Computed values

Formula; Symmetry; Case; Method; Result
IrMo5V6; Immm; -; r2SCAN meta-GGA; "cell parameter a 4.313 Å; unit-cell parameter b 6.089 Å; unit-cell parameter c 12.93 Å"
BaSr2Mg2In2; R-3m; -; r2SCAN meta-GGA; "cell parameter a 5.229 Å; unit-cell parameter c 32.08 Å; theoretical density 3.874 g cm⁻³; average distance from each atom to its closest neighbor 3.249 Å; minimum nearest-neighbour distance 3.025 Å"
AgMg2Pt9; P4/mmm; zinc incorporated on the magnesium sublattice, 1 out of 4; r2SCAN meta-GGA; "cell parameter a 3.949 Å; unit-cell parameter c 11.75 Å; average distance from the impurity site to the 12 nearest atoms 2.760 Å; ΔV_atom/V_atom -0.447 %"
Cu2ScSi2; I4/mmm; zirconium incorporated on the scandium sublattice, 1 out of 5; r2SCAN meta-GGA; "cell parameter a 3.800 Å; unit-cell parameter c 10.01 Å; average distance from the impurity site to the 16 nearest atoms 3.030 Å; ΔV_atom/V_atom -0.388 %"
GaNb3Ru4; R-3m; -; r2SCAN meta-GGA; "cell parameter a 4.385 Å; unit-cell parameter c 21.84 Å"
AlZn3; P4/mmm; nickel incorporated on the zinc sublattice (next to 4 Al and 8 Zn), 1 out of 24; r2SCAN meta-GGA; "cell parameter a 2.761 Å; unit-cell parameter c 7.656 Å; average distance from the impurity site to the 12 nearest atoms 2.690 Å; ΔV_atom/V_atom -1.633 %"
ReS4Ta; P-1; bromine incorporated on the sulfur sublattice (site 3 of 4), 1 out of 24; r2SCAN+D3(BJ); "cell parameter a 6.465 Å; unit-cell parameter b 6.590 Å; unit-cell parameter c 6.602 Å; average distance from the impurity site to the 3 nearest atoms 2.682 Å; ΔV_atom/V_atom 1.173 %"
ordered In0.4Ga0.6As0.4Sb0.6; Cm; tin incorporated on the arsenic sublattice (next to 4 Ga), 1 out of 6; r2SCAN meta-GGA; "cell parameter a 14.43 Å; unit-cell parameter b 4.324 Å; unit-cell parameter c 10.64 Å; average distance from the impurity site to the 4 nearest atoms 2.624 Å; ΔV_atom/V_atom 1.495 %"
Sc12GaAl3; P4/mmm; -; r2SCAN meta-GGA; "cell parameter a 4.414 Å; unit-cell parameter c 17.66 Å"
antifluorite CoLi6O4; -; zinc incorporated on the lithium sublattice (site 2 of 2), 1 out of 24; HSE06 hybrid DFT; "cell parameter a 6.567 Å; unit-cell parameter c 4.652 Å; average distance from the impurity site to the 4 nearest atoms 2.003 Å; ΔV_atom/V_atom 3.036 %"
CsNa2AgO2; Fmmm; -; HSE06 hybrid DFT; "cell parameter a 6.724 Å; unit-cell parameter b 6.728 Å; theoretical density 4.574 g cm⁻³; average distance from each atom to its closest neighbor 2.338 Å; mean nearest-neighbour (NN) distance of silver for a coordination number of 2 2.016 Å"
L12 Co3Ta; Pm-3m; arsenic incorporated on the cobalt sublattice, 1 out of 24; r2SCAN meta-GGA; "cell parameter a 3.614 Å; average distance from the impurity site to the 12 nearest atoms 2.591 Å; ΔV_atom/V_atom 1.112 %"
ordered Cd0.25Hg0.75Se0.25Te0.75; R3m; bromine incorporated on the tellurium sublattice, 1 out of 12; r2SCAN meta-GGA; "cell parameter a 9.200 Å; unit-cell parameter c 11.25 Å; average distance from the impurity site to the 4 nearest atoms 3.090 Å; ΔV_atom/V_atom 1.265 %"
ordered Hf0.2Zr0.8Co; P4/mmm; titanium incorporated on the zirconium sublattice (site 1 of 2), 1 out of 16; DFT (PBEsol); "cell parameter a 3.136 Å; unit-cell parameter c 15.55 Å; average distance from the impurity site to the 8 nearest atoms 2.622 Å; ΔV_atom/V_atom -0.937 %"
ordered TiTa0.5Nb0.5C2; P4mm; -; r2SCAN meta-GGA; "cell parameter a 3.120 Å; unit-cell parameter c 8.806 Å"
AgO2Rb; Pmmm; -; r2SCAN meta-GGA; "cell parameter a 3.052 Å; unit-cell parameter b 3.778 Å; unit-cell parameter c 6.011 Å; theoretical density 5.399 g cm⁻³; average distance from each atom to its closest neighbor 2.253 Å; mean nearest-neighbour (NN) distance of rubidium for a coordination number of 10 2.975 Å"